Simulation summary

formula  space group  case  theory  remark  result
cleavage of the Al–O bond by HF in water for the AlF2(H2O)-OAl(OH)2(H2O) cluster model of Al2O3  -  explicit solvation by 3 further H2O, 1 mol dm⁻³ etchant, mechanism in which the metal first coordinates the new ligand  LC-ωPBE-D3(BJ)/SMD//B3LYP-D4  this method missed its lab check; the change with temperature is unreliable; the metal has fewer neighbors than in many solids, so may react far more easily than its film; the metal may hold too few waters; ωB97M-V's barriers on metals are below measured ones; forms with a further bridge, which can be much lower, were left out  per-bond log10 TST rate (rate in s⁻¹) for 1 M etchant at T = 80 °C 8.3
diamond (C)  -  nitrogen–vacancy centre (V_C–N_C), charge -2, spin 1/2, about Cs symmetry, nucleus: C with 4 C at 1.53 to 1.55 Å, 2.45 Å from the atom with the most spin, mean of 2 alike, the higher in isotropic coupling's size of 2 such  HSE06  -  ¹³C hyperfine A-tensor eigenvalue closest to zero 18.5 MHz; ¹³C hyperfine tensor eigenvalue with the second-largest absolute value 18.8 MHz; largest-magnitude principal component of the carbon-13 HFC tensor 26.2 MHz; core spin-polarisation contribution to the ¹³C Fermi contact term -2.33 MHz
second transition state for cleavage of the Si–O bond in the SiO2 cluster model Si(OH)F2-OSiH3 by HF2⁻ in water  -  2 further explicit waters, etchant at 1 mol/L, associative path; at this point: Si-F forms and 3 H transfers  ωB97M-V/SMD//B3LYP-D4  -  Si-O Wiberg bond order (bond to the leaving group) 0.60; IAO charge on the central Si atom 1.96 e; intrinsic atomic orbital (IAO) charge of the departing oxygen -1.04 e; Wiberg bond order of the Si–F bond being formed 0.23
an isolated pair of neutral Zn and Au atoms  -  lowest electronic state found, relative to the separate atoms  scalar-relativistic LDA  not checked against measurements  interaction energy at a separation of 0.8 Å 481.3 eV; interaction energy at a separation of 0.9 Å 293.8 eV; interaction energy at a separation of 1 Å 183.8 eV; interaction energy at a separation of 1.1 Å 116.4 eV; interaction energy at a separation of 1.2 Å 73.39 eV; interaction energy at a separation of 1.3 Å 45.86 eV
Mo  Im-3m, no. 229  freestanding NW (wire axis ∥ [100], D = 1.69 nm), longitudinal transport at 300 K, 45 atoms per period  PBEsol on rescaled r2SCAN geometries  not checked against measurements  ballistic-limit conductance (chemical potential shift Δμ = -0.2 eV) 28.5 G₀; ballistic-limit conductance (chemical potential shift Δμ = -0.1 eV) 31.5 G₀; ballistic-limit conductance (chemical potential shift Δμ = +0.1 eV) 32.6 G₀; ballistic-limit conductance (chemical potential shift Δμ = +0.2 eV) 31.8 G₀
fluorinated β-Ga2O3(010), with 11.6 F per nm²  -  reaction Ga(acac)2* + F* → Ga vacancy + GaF(acac)2(g) at a top Ga atom (originally bonded to 3 F and 2 O), 1.37 nm² cell  HSE06-D3(BJ)//r2SCAN+rVV10  not checked against measurements; a state may be metastable; the surface is metastable, as it has a lower form  etch product desorption energy 4.57 eV
Ge_Co defect 2.1 Å beneath the Al/Co-terminated (110) surface of CoAl  -  -  BEEF-vdW on rescaled rev-vdW-DF2 geometries  the same calculation in rev-vdW-DF2 missed its lab check on pure metals; metastable, as a structure with a displaced host atom lies over 1 eV lower  reaction energy for substituting Ge for Co, consuming solid Ge and forming ferromagnetic solid Co 1.80 eV; E_segr from a like site at 4.1 Å depth to this site (negative if exothermic) -0.94 eV
4H-SiC  P63mc, no. 186  substitutional As impurity at the C site (As_C), 4H, hexagonal carbon site, +1 charge state, defect density 1e20 cm⁻³, electron-phonon scattering neglected, isotropic average  PBEsol (partly with r2SCAN force constants) + T-matrix and Boltzmann transport  the same calculation in r2SCAN missed its lab check on dopants that give free carriers; the defect's scattering is probably a little low  lattice contribution to thermal conductivity at room temperature including boundary scattering with L_b = 20 nm 24.3 W m⁻¹ K⁻¹; lattice contribution to thermal conductivity at room temperature including boundary scattering with L_b = 100 nm 50.7 W m⁻¹ K⁻¹; lattice contribution to thermal conductivity at room temperature including boundary scattering with L_b = 1000 nm 87.0 W m⁻¹ K⁻¹